With PBEsol ΔSCF on r2SCAN geometries, we obtain for the (S_As + Si_As) complex in cubic gallium arsenide (charge 0, atom: S with 4 Ga at 2.46 to 2.54 Å, part of the defect) (remark: such values missed their lab check, which had only other elements; one k-point can split like atoms by about 0.3 eV) a S 2p core-level binding energy shift relative to substitutional S on the As site in charge state +1 of -0.26 eV. With PBEsol ΔSCF on r2SCAN geometries, we obtain for the (P_N + S_N) complex in wurtzite gallium nitride [P6_3mc, no. 186] (charge +1, atom: S with 4 Ga at 2.23 to 2.27 Å, part of the defect) (remark: such values missed their lab check, which had only other elements) a S 2p core-level binding energy shift relative to substitutional S on the N site in charge state +1 of -0.04 eV.